crystal	system	theory	remark	quadrupole coupling C_Q of ⁶⁷Zn [MHz]
amorphous InGaZnO4 of low density (4.75 g/cm³)	Zn atom (bonded to 4 O at 1.92 to 2.00 Å), defect-free, quenched sample 4	HSE06 on r2SCAN geometries	such values missed their lab check; a learned potential made the glass	-19.5